MS-PBEl gives In4AlP3N2 (Cm) a volume per atom of 20.4 A^3/atom. r²SCAN+SOC gives W3Zn2CdAl6 (Fmmm) a volume per atom of 15.1 A^3/atom. DFT (PBEsol) predicts that WFe4 (Fmmm) (remark: doubtful: it relaxed to a cell whose proportions differ from the given one's by over 8%) has a volume per atom of 11.9 A^3/atom. DFT-LDA predicts that MoRu (Pm-3m) (remark: doubtful) has a volume per atom of 14.3 A^3/atom.